Computed values

crystal	symmetry	system	theory	remark	energy of substitution [eV]
SiP2O7	P21/c, #14	Ga_Si center, site fraction 1/4	DFT-PBEsol	-	4.3
Ti3Ni4Si4	C2/m	Mn substituting for Ti (6-fold site), 1 in 9	MACE-MPA-0 (machine-learned potential)	-	1.7
francium potassium arsenide FrK2As	Fm-3m, #225	Si_As center, site fraction 1/8	DFT-HSE06	-	2.7
Ag3PS4	Pmn21, #31	Nb_Ag center (site 1 of 2), site fraction 1/12	PET-OMAD-S (machine-learned potential)	-	0.4
Pt2PdAl intermetallic	P4/mbm, #127	Zn_Al center, site fraction 1/8	rev-vdW-DF2	doubtful: it includes the strain energy of another functional's geometry	1.3
A15 V3Pt	-	Nb_V center, site fraction 1/24	r²SCAN+SOC	doubtful: it includes the strain energy of another functional's geometry	0.3
yttrium carbide Y5C	R-3m, #166	N_C center, site fraction 1/4	DFT-PBEsol	-	-2.8
RhCu3Al6 intermetallic	P3m1, #156	In_Al center (site 1 of 6), site fraction 1/18	DFT-r2SCAN	-	0.6